Calculated properties

amorphous Ga-Zn oxide (Ga:Zn = 1:5), Ga atom (bonded to 4 O; 3.99 Å from the defect) at an O vacancy holding two H (charge 0; as two H on metals; the missing O was bonded to 2 Ga and 1 Zn; nearest metals Ga at 1.7 Å, Zn at 1.9 Å, Ga at 2.9 Å, Zn at 3.4 Å and Zn at 3.6 Å) by LAK on r²SCAN geometries (remark: such values missed their lab check; a learned potential made the glass; includes a lasting rearrangement of the glass) -> quadrupole interaction constant C_Q of the ⁷¹Ga nucleus 21.0 MHz
the aqueous cleavage of the Si-N bond of Si(OH)3-NHCH3 (a cluster model of SiCN) by HF with H3O⁺, 3 further explicit waters, etchant at 1 mol/L, its parts already together, associative path by ωB97M-V/C-PCM//B3LYP-D4 (remark: this method missed its lab check) -> ΔG(separated reactants → reactant complex) at 25 °C -42.9 kJ mol⁻¹, Gibbs energy of activation for TS1 measured from the separated reactants (Si-F formation and H transfer, 25 °C) -29.6 kJ mol⁻¹, relative Gibbs energy of the intermediate adduct (25 °C, separated reactants taken as zero) -69.5 kJ mol⁻¹, ΔG‡ of the second TS (Si–N scission with H transfer, 25 °C) measured from the separated reactants -39.1 kJ mol⁻¹, Gibbs free energy of the product complex relative to the separated reactants at 25 °C -135.5 kJ mol⁻¹
MoO(OH)* → MoO* + OH* on Mo(321) by harmonic transition-state theory on RPBE//rev-vdW-DF2 -> log₁₀ of the forward rate constant k<sub>f</sub> (s⁻¹) at 200 °C 6.9, log₁₀ of the forward rate constant k<sub>f</sub> (s⁻¹) at 300 °C 8.0, log₁₀ of the forward rate constant k<sub>f</sub> (s⁻¹) at 400 °C 8.7, log10(k<sub>rev</sub>/s⁻¹) at 300 °C, per site at unit coverages 2.7
the gas-phase dissociative ionization e⁻ + MoOCl(NMe2) → MoCl(NMe2)⁺ + O + 2 e⁻ by r²SCAN-D4//ωB97X-D3(BJ) (remark: not checked against measurements; a ground state's spin is unsure) -> 0 K thermochemical threshold energy 13.43 eV
α-AlF<sub>3</sub>(01-12) at the pentacoordinated surface site, reaction Al* + TMEDA(g) → Al(TMEDA)* (TMEDA = tetramethylethylenediamine) at a top Al atom (originally bonded to 5 F), 1.92 nm² surface cell by HSE06-D3(BJ)//r²SCAN+rVV10 (remark: not checked against measurements) -> reaction energy ΔE for taking up the ligand -2.55 eV
clean C54-TiSi<sub>2</sub>(001), reaction MoCl5 → MoCl4* + Cl* at a full inhibitor layer of aniline (bound by aniline → C6H6N* + H*; 4.5 per nm²), less one molecule per cell,, 1.57 nm² surface unit cell, gas-phase pressure of 10 Pa by transition-state theory on rev-vdW-DF2//r²SCAN+rVV10 (remark: not checked against measurements; from a constrained structure, not a true saddle; its electronic state is in doubt; the inhibitors move aside, over an unknown barrier; the product can fall back, so it assumes a further step that takes 1 s; the slab has a lower form; with estimated vibrations) -> log10 of the net turnover frequency in s⁻¹ at 250 °C, neglecting competing reactions 4.0, log10 of the net turnover frequency in s⁻¹ at 400 °C, neglecting competing reactions 2.2, log10 of the net turnover frequency in s⁻¹ at 550 °C, neglecting competing reactions -0.6
reaction SiCH₃(a) → CH₃(a) + Si(a) on NiSi₂(111) (Si termination) by r²SCAN+rVV10//rev-vdW-DF2 (remark: the same calculation in rev-vdW-DF2 missed its lab check) -> reaction barrier measured from the adsorbed reactant 1.12 eV
oxygen vacancy (V_O) close to the interface between amorphous Al<sub>2</sub>O<sub>3</sub> and amorphous In<sub>3</sub>GaZn<sub>2</sub>O<sub>8</sub>, within a-Al<sub>2</sub>O<sub>3</sub>, 4.2 Å beyond interface 2, first shell of 3 Al by TASK (remark: one site in one model; shallow levels aren't counted; a lower structure may be missing) -> stable charge q between the valence and conduction band edges of a-In<sub>3</sub>GaZn<sub>2</sub>O<sub>8</sub> 2 e